First-principles data

r2SCAN meta-GGA predicts that CaGd₃Y₄N₈ [I4/mmm] has a K0 of 155 GPa. r2SCAN meta-GGA predicts that Sr3Y8PdF32 [Cm] has a K0 of 67 GPa.